Computed values

Os5Ru4As6 (No. 146) by r²SCAN+SOC (remark: doubtful: it includes the strain energy of another functional's geometry) -> formation enthalpy 0.2 eV atom⁻¹